TlHfTaO6 (P42nm); DFT-r2SCAN; atomic volume 12.9 Å^3/atom
Hf₃Zn₁₁ (Immm, No. 71); DFT-r2SCAN; shortest Zn–Zn distance 2.40 angstrom; minimum hafnium–zinc bond distance d_min 2.88 angstrom
Sr₄FeOsO₈ (Cmmm, No. 65); r²SCAN+U; 3d orbital population per Fe atom (occupied states) 5.7; occupied Fe 3d band centre relative to the VBM -6.20 eV; 5d orbital population per Os atom (occupied states) 5.3; occupied Os 5d band centre relative to the VBM -4.56 eV; 2p orbital population per O atom (occupied states) 5.2; occupied O 2p band centre relative to the VBM -3.17 eV
MgPdSn (P-62m); DFT-r2SCAN; resistivity × MFP, worst axis 19.9 ×10⁻¹⁶ Ω m²
AuF (P2₁/m, No. 11); r²SCAN+rVV10; incompressibility 52 GPa
Na₂MgMnF₆ (P2₁/c, No. 14); r²SCAN+U; atomic volume 11.9 Å^3/atom
SnGe₂As₄ (P4̄2m, No. 111); r²SCAN+rVV10; G 30.5 GPa; elastic modulus 76.7 GPa; ν 0.26; volumetric mass density 5.44 g/cm^3; inverse volume compressibility 52.9 GPa; Ranganathan–Ostoja-Starzewski anisotropy index 0.49
γ-CuTi-type TiAg; DFT-r2SCAN; density of states at the Fermi energy 0.33 per eV per atom
SrAg₃Al (Cmcm, No. 63); DFT-r2SCAN; minimum silver–aluminum bond distance d_min 2.70 angstrom; minimum strontium–silver bond distance d_min 3.21 angstrom
ZnIn₂Ga (R3m, No. 160); DFT-r2SCAN (remark: metallic, and in good metals electrons carry most of the heat); B/G 4.54; longitudinal wave velocity 2.91 km s⁻¹; transverse speed of sound 1.20 km s⁻¹; Debye velocity 1.36 km s⁻¹; Debye temperature 143 K; minimum lattice thermal conductivity 0.37 W m-1 K-1
C11H15ClN4O (P-1); r²SCAN+rVV10; energy separation ΔE to the next valence band 0.00 eV
Zr₆AgAu (I4/mmm, No. 139); DFT-r2SCAN; hyperbolic bandwidth 0.00 eV; ⟨ε2^inter⟩ (800–2500 nm) 48
Nb₅WMo₆ (Immm, No. 71); DFT-r2SCAN; volume-normalized absorption cross section of a small nanosphere in water (400–700 nm) 11 μm²/μm³; volume-normalized absorption cross section of a small nanosphere in water (700–1350 nm) 3.8 μm²/μm³
GdAs (Fm-3m); r²SCAN+rVV10; largest sphere-integrated spin magnetic moment 7.03 μ_B
Ba₂AuGeSi₂ (Fmmm, No. 69); DFT-r2SCAN; ΔEf -0.68 eV atom⁻¹
Ca3Ni3Si2 (Pnma); DFT-r2SCAN; ΔEf -0.51 eV atom⁻¹